First-principles data

C4H10N4S2 (space group P-1, #2), at 4 GPa by r²SCAN+rVV10 => theoretical E_gap 3.57 eV
Sr2ZrPbO6 (space group Pmna) by GGA-PBEsol => theoretical E_gap 1.20 eV
XeC2O4F2 (space group C2/m), at 1.5 GPa by HSE06+D3(BJ) => theoretical E_gap 5.32 eV
Fe4RhPd2Ni (space group P4/mmm, #123) by GGA-PBEsol => theoretical E_gap 0.00 eV